First-principles data

r²SCAN+rVV10 run on initially bare MgO(100), after adsorbing 11.4 HBr per nm², 1.41 nm² cell (remark: a rebuilt layer, which a real surface needn't reach) finished: Bader charge before modification (mean), lifted surface Mg bonded to 5 added Br = 1.74 e, post-modification mean Bader charge, lifted surface Mg bonded to 5 added Br = 1.71 e
r²SCAN+rVV10 run on (010) surface of NiSi (indexed in Pnma with b as the shortest axis), initially clean, following adsorption of 21.3 oxygen atoms per nm², cell area 1.13 nm² (remark: a rebuilt layer, which a real surface needn't reach; the starting surface has a lower form) finished: Bader charge before modification (mean), lifted surface Si bonded to 2 added O = 0.63 e, post-modification mean Bader charge, lifted surface Si bonded to 2 added O = 2.01 e, mean intact Si–Ni back-bond length prior to modification for a raised surface Si atom that binds 2 added O = 2.287 Å, mean d(Si–Ni) of intact back bonds after modification (lifted surface Si bearing 2 added O) = 2.231 Å
r²SCAN+rVV10 run on rearranged bare-surface C54-TiSi2(001) with 15.3 S atoms per nm² adsorbed, cell area 1.57 nm² (remark: a rebuilt layer, which a real surface needn't reach) finished: initial mean Bader charge of surface Si later bonded to 1 added S = -0.62 e, mean net atomic charge (Bader) after modification, surface Si with 1 added S neighbors = -0.17 e, mean length of the intact back bonds to Si, Ti before the modification (surface Si bonded to 1 S of the added atoms) = 2.640 Å, mean length of the intact back bonds to Si, Ti after the modification (surface Si bonded to 1 S of the added atoms) = 2.624 Å
r²SCAN+rVV10 run on Mo(100) + 5.1 H/nm² (adsorbed on the bare surface), cell area 0.79 nm² (remark: a rebuilt layer, which a real surface needn't reach; r2SCAN+rVV10's magnetism here may be an artefact) finished: initial mean Bader charge of surface Mo later bonded to 1 added H = -0.10 e, mean net atomic charge (Bader) after modification, surface Mo with 1 added H neighbors = 0.17 e, average initial length of the Mo–Mo back bonds left unbroken by the modification, for surface Mo atoms that bond to 1 added H = 2.704 Å, mean Mo–Mo back-bond length after modification, intact back bonds of surface Mo bonded to 1 added H = 2.854 Å
r²SCAN+rVV10 run on Rh(111) + 16.1 F/nm² (adsorbed on the bare surface), cell area 0.75 nm² (remark: a rebuilt layer, which a real surface needn't reach; r2SCAN+rVV10's magnetism here may be an artefact) finished: Bader charge before modification (mean), lifted surface Rh bonded to 4 added F = -0.05 e, post-modification mean Bader charge, lifted surface Rh bonded to 4 added F = 1.20 e, Rh–Rh distance prior to modification, averaged over the intact back bonds of a lifted surface Rh that ends up bound to 4 added F = 2.678 Å, Rh–Rh distance following modification, averaged over the intact back bonds of a lifted surface Rh carrying 4 added F = 2.822 Å
r²SCAN+rVV10 run on initially bare α-quartz SiO2(0001), closed by siloxane bridges, after replacing 4.9 O per nm² by S, 1.44 nm² cell finished: initial mean Bader charge of surface Si later bonded to 1 added S = 3.35 e, mean net atomic charge (Bader) after modification, surface Si with 1 added S neighbors = 3.23 e, d_bb(Si–O), mean over intact back bonds, before modification, surface Si bonded to 1 added S = 1.612 Å, mean d(Si–O) of intact back bonds, post-modification, surface Si with 1 added S = 1.621 Å